formula & space group & case & theory & remark & isotropic ²⁹Si hyperfine coupling a [MHz] & axial ²⁹Si hyperfine coupling b (A∥ = a + 2b) [MHz] \\
\hline
zinc-blende SiGe & F$\bar{4}$3m, cubic & silicon vacancy defect neighboring a hydrogen interstitial defect ($\mathrm{Vac_{Si}}$–$\mathrm{H_{i}}$), an ordered alloy, charge 0, spin 1/2, about Cs symmetry, nucleus: Si with 4 Ge at 2.39 to 2.42 Å, 5.96 Å from the atom with the most spin, mean of 2 alike & DD-PBE0 on HSE06 geometries & the isotropic part lacks core polarization & -14.7 & -3.83 \\